formula; case; theory; remark; per-cell infrared absorption intensity for light polarized normal to the surface [km/mol]
SiO2(101) (α-cristobalite, 4.9 single silanols/nm²); band of the Si-O stretch of O bonded to Ru and Si (one mode per cell) at the reacting site after the step O-H* + RuCp2 → O-Ru(C5H5)* + CpH, 1.6 nm² cell; DFT (PBEsol); "not checked against measurements; the product may have lower forms"; 160